Calculations on an O atom (neighbours Ga at 1.86 Å (which has 4 O), Zn at 1.95 Å (4 O), In at 2.09 Å (4 O)) in a-InGaZnO4 cooled at a rate of 270 × 10¹² K/s (pristine structure from quench run 2, 1 eV line broadening, absolute energy scale set by the measured peak of ZnO) with r²SCAN with half a core hole (remark: such values missed their lab check; a learned potential made the glass) yield a photon energy at which the O K-edge absorption cross section first reaches 0.25 Mb of 532.25 eV, an O K-edge XAS centroid (528–548 eV) of 538.70 eV and an energy of the sole O K-edge XANES peak of 535.1 eV.